[r2SCAN] Pt-Al compound PtAl3 in Pnma, (110) face, 7.6 Å thin film: DOS within ~0.2 eV of EF = 0.353 states/eV per atom
[PBEsol] Nb3Si2 in P4/mbm, Pb substituting for Nb (6-fold site), 1 in 18: substitution energy = 4.40 eV